At the RPBE on rescaled r2SCAN geometries level, a free-standing (10-10) nanofilm (thickness 1.2 nm) of hexagonal Al3Ir (space group #194) (10-atomic-layer slab, Al termination on both surfaces, 300 K, current ∥ [0001]) (remark: not checked against measurements; partly reconstructed from the ideal cut) shows a ballistic conductance per unit width for a Fermi level shift of -0.2 eV of 3.11 G₀/nm, a ballistic conductance per unit width for a Fermi level shift of -0.1 eV of 2.70 G₀/nm, a ballistic conductance per unit width for a Fermi level shift of +0.1 eV of 3.45 G₀/nm and a ballistic conductance per unit width for a Fermi level shift of +0.2 eV of 3.62 G₀/nm.
According to HISS, Ir on Ti's site in rutile TiO2 (space group P42/mnm) (net spin 2 μB at charge +1 and 1 μB at charge 0) (remark: depends on the cell's size) has a mass-weighted structural difference ΔQ = (Σ m_i ΔR_i²)^½ between charge states +1 and 0 of 1.14 amu^½ Å and a largest single-atom relaxation between charge states +1 and 0 of 0.06 angstrom.
At the r2SCAN+rVV10 level, Se-for-anion substituted P42/nmc HfO2, 3.12% of the anion sites (fully relaxed Hf32O62Se2 supercell) (remark: the tetragonal cell is distorted, and is tetragonal only on average) shows a V/N_cation of 34.40 Å³.
According to r2SCAN, Co on Al's site in InAl3P4 (space group P-43m) (an ordered alloy) has a N_unpaired (q = +1) of 1, a N_unpaired (q = -1) of 3, a Co local moment for q = +1 (PAW sphere) of 1.15 Bohr magnetons and a Co local moment for q = -1 (PAW sphere) of 2.26 Bohr magnetons.
According to optB86b-vdW on r2SCAN geometries, a Zn interstitial in hexagonal Ti2AlN (space group #194) (remark: not checked against measurements) has a Zn defect formation energy (reference: elemental bulk Zn) of 1.60 eV.
According to HSE06-D3(BJ)//r2SCAN+rVV10, the etch step (*Ge)2GeF2 → the surface without it + GeF2(g) (GeF2 leaving; once the site has reacted with 1 HF) on Ge(111), with one H on each top Ge atom (1.25 nm² cell) (remark: its k-points omit Γ, so the gap may be too wide) has a calculated band gap of the thin slab before the reaction step, including surface states of 1.89 eV, a position of the slab's highest filled level prior to reaction, with the vacuum level set to zero of -5.39 eV, a slab LUMO energy vs. vacuum before the reaction step of -3.50 eV, a calculated HOMO–LUMO gap of the thin slab after the step (including surface states, any gaseous product removed) of 0.59 eV, a top of the slab's occupied states relative to vacuum at the end of the step, with any evolved gas removed of -4.90 eV and an E_LUMO − E_vac of the slab (after the step, any gaseous product desorbed) of -4.30 eV.
According to r2SCAN+rVV10 with HSE06 band edges, Be on Pb's site in galena (PbS) (space group Fm-3m) (remark: this method missed its lab check) has an only stable charge state q of 0.00 e.
According to HSE06, N incorporated on the O sublattice paired with Al incorporated on the Ge sublattice in α-quartz GeO2 (charge +1, spin 1/2, about C1 symmetry, nucleus: O with 2 Ge at 1.72 to 1.75 Å, 3.0 Å from the atom with the most spin) has a ¹⁷O principal hyperfine coupling constant (smallest in magnitude) of -1.29 MHz, an intermediate-magnitude principal value of the ¹⁷O hyperfine tensor of -1.42 MHz, a largest-magnitude principal value of the ¹⁷O hyperfine tensor of -8.83 MHz and a core-polarization contribution to the ¹⁷O isotropic hyperfine coupling constant of 1.84 MHz.
According to HSE06 on r2SCAN geometries, Ta-doped anatase TiO2 (I41/amd) with 6.25% of the Ti sites substituted (1.8×10²¹ cm⁻³) (periodic dopants in the neutral charge state, lattice vectors of the r2SCAN-relaxed undoped host, spin-orbit effects omitted) (remark: this method missed its lab check) has a calculated shift in band-gap energy when the undoped host is given as many electrons, balanced by a uniform positive background charge of -0.060 eV, a Drude effective mass of the pure host with as many conduction electrons on a homogeneous positive background of 0.952 mₑ and an unscreened plasma frequency of the undoped host with the same number of electrons in a jellium background of 1.63 eV.
At the HSE06 ΔSCF on r2SCAN+rVV10 geometries level, an As atom (in AsH; bonded to H, and to N and Si of the surface) of reacted AsH3 (split into AsH (on N and Si), H (on Si) and H (on N)) on pristine (0001) facet of β-phase Si3N4 (areal coverage of 0.67 per square nanometer) (remark: its lab check passed, but had no case like this; the surface is metastable, as it has a lower form; its calibration, in a metal, may not carry over; other products may be lower) shows an E_B(As 3d5/2) (adsorbate-free surface E_vac = 0, calibrated to one experimental line) of 47.78 eV.
At the RPBE level, a C dangling bond (three Si back bonds) near the interface of SiO2 with the polar faces of 4H-SiC (0.8 Å into the 4H-SiC from interface 2, the C face, (000-1), of 4H-SiC against SiO2, total charge 0, reaction: C-H + HCl → C-Cl + H2) (remark: one path at one site in one model; an end point may not be fully relaxed; the products have a lower arrangement; not checked against measurements) shows a FS energy vs. lone neutral passivated center and HCl(g) of 5.72 eV.
According to LDA, tetragonal (P42/nmc) HfO2 with La on 6.25% of the cation sites and compensating vacancies on 1.56% of the O sites, with the dopants filling adjacent cation planes in turn, normal to the polar phase's b axis (stress-free, Hf30La2O63 cell) (remark: not checked against measurements; the tetragonal cell is distorted, and is tetragonal only on average) has a shortest lattice parameter of the pseudocubic cell of 5.061 angstrom, an intermediate pseudo-cubic cell parameter of 5.079 angstrom and a longest cell edge in the pseudocubic setting of 5.081 angstrom.